wurtzite AlN (space group P63mc, No. 186), Be–vacancy complex (Be(Al)–V(Al)), charge -1, spin 3/2, about Cs symmetry, nucleus: N with 3 Al at 1.87 Å, 3.44 Å from the atom with the most spin
functional: r²SCAN on HSE06 geometries
remark: a state with opposed spins is lower; the ground state is unsure
quadrupole coupling eQVzz/h of ¹⁴N: 5.03 MHz
net spin on the atom (in its Voronoi cell): 0.748 electrons

h-BN, C–vacancy complex (C(B)–V(N)), at the measured lattice, charge +1, spin 1/2, about C2v symmetry, nucleus: N with 3 B at 1.42 to 1.45 Å, 4.03 Å from the atom with the most spin, mean of 2 alike
functional: r²SCAN on HSE06 geometries
quadrupole coupling eQVzz/h of ¹⁴N: -0.42 MHz
net spin on the atom (in its Voronoi cell): 0.021 electrons

β-Si3N4, substitutional Hg impurity at the Si site (Hg(Si)), charge -1, spin 1/2, about Cs symmetry, nucleus: N with 2 Si at 1.68 to 1.69 Å and 1 Hg at 2.16 Å, with the most spin
functional: r²SCAN on HSE06 geometries
quadrupole coupling eQVzz/h of ¹⁴N: 4.35 MHz
net spin on the atom (in its Voronoi cell): 0.420 electrons

α-GaN, Mn–F complex (Mn(Ga)–F(i)), charge +2, spin 1/2, about Cs symmetry, nucleus: N with 1 Mn at 1.56 Å and 1 Ga at 2.03 Å, 1.56 Å from the atom with the most spin
functional: r²SCAN on HSE06 geometries
remark: may be spin-contaminated
quadrupole coupling eQVzz/h of ¹⁴N: 4.05 MHz
net spin on the atom (in its Voronoi cell): -0.309 electrons